Computed values

clean (100)-oriented TiN surface, reaction Mo(NtBu)2(NMe2)2 → Mo(NtBu)2(NMe2)* + NMe2* (Mo(NtBu)2(NMe2)2 = bis(tert-butylimido)bis(dimethylamido)molybdenum) at a full inhibitor layer of pyridine (bound by pyridine → C5H4N* + ½ H2; 4.5 per nm²), less one molecule per cell,, cell footprint 1.78 nm², gas pressure set to 10 Pa by transition-state theory on optB88-vdW//r2SCAN+rVV10 (remark: not checked against measurements; from a constrained structure, not a true saddle; with estimated vibrations) -> Arrhenius activation energy of the reaction from the adsorbed state (250 °C) 1.25 eV, log10 of the rate constant of the reaction from the adsorbed state in s⁻¹ (250 °C) -3.4, log10 of the forward rate per site in s⁻¹, ignoring the reverse reaction (250 °C) -10.8
monoclinic zirconium oxide, V_O–Mg_Zr pair, lowest-energy configuration for each charge state by DFT-HSE06 (remark: not checked against measurements) -> transition level above valence band (0/-1) 4.36 eV, pressure coefficient of the transition level's height above the valence band (0/-1) 2 meV/GPa, pressure coefficient of the transition level's depth below the conduction band (0/-1) -5 meV/GPa
N on O's site in amorphous InGaZnO4 of low density (5.53 g/cm³), at an O site originally bonded to Ga at 1.86 Å, Zn at 1.96 Å, In at 2.11 Å by DFT-HSE06 (remark: a learned potential made the glass; not checked against measurements, and a related check on crystals missed; the RPA puts such levels lower in energy; one site in one model) -> transition level below conduction band (+1/-1) 0.87 eV
non-crystalline SiO₂ with 1 mol of OH per 6 mol of Si (simulation cell Si₃₆O₇₅H₆), one H2O molecule, in the ring of 7 Si and 7 O forming one cell's limiting constriction, whose centre lies 2.04 Å from the nearest atom of the undistorted network, shortest contact 1.97 Å for H···O by transition-state theory on r2SCAN+rVV10 (remark: not checked against measurements; the glass is a bond-switching model; may hold only below about 10^1 Pa; uncertain by an order of magnitude or more; a real film may be far more permeable) -> log10 of the permeability in mol/(m s Pa) (that cell's, dilute gas, 25 °C) -18.0
As dangling bond (backed by two Ga) with added Cl near the interface of Al2O3 on As-terminated GaAs(001), 0.7 Å into the GaAs from its upper (001) interface with Al₂O₃, arsenic-terminated (interface 1) by DFT-r2SCAN (remark: one site in one model; the site was built around H, so may be tight; a lower structure may be missing; the passivant doesn't stay bonded at the defect; the defect moves or rebonds away from this site; not checked against measurements) -> passivation reaction energy (negative if exothermic) exchanging atoms with Cl2 molecules (Fermi level at mid-gap of GaAs) -2.35 eV, passivation reaction energy (negative if exothermic) from HCl, releasing 1/2 H2 (Fermi level at mid-gap of GaAs) -1.38 eV
a (100) superlattice of anatase TiO2 and ZrO2, 1 and 1 cation planes in turn, stress-free, space group P21/m by r2SCAN+rVV10 (remark: not checked against measurements) -> share of O in the valence band edge 0.96, share of Ti in the conduction band edge 0.91, share of O in the conduction band edge 0.08
CH₂CHCCH* dissociation to CHCHCCH* + H* over the hexagonal MoSi₂(10-11) surface with Si termination by harmonic transition-state theory on optB88-vdW//rev-vdW-DF2 (remark: the same calculation in rev-vdW-DF2 missed its lab check on barriers; a much lower path may exist) -> log10 of the forward rate constant in s⁻¹ (200 °C) 1.5, log10 of the forward rate constant in s⁻¹ (300 °C) 3.5, log10 of the forward rate constant in s⁻¹ (400 °C) 5.0, log10 of the backward rate constant in s⁻¹ (300 °C, per site at unit coverages) 3.6, log10 of the reaction probability per collision from the gas (300 °C) 0.0
Cl-terminated Ge(111) (one Cl per surface Ge atom), etch step (*Ge)3GeCl + NH3(g) → (*Ge)3Ge(NH2) + HCl(g) (NH3 replacing Cl), A_cell = 1.25 nm² by RPBE//r2SCAN+rVV10 (remark: not checked against measurements) -> adsorption energy before reaction (negative if bound) 0.06 eV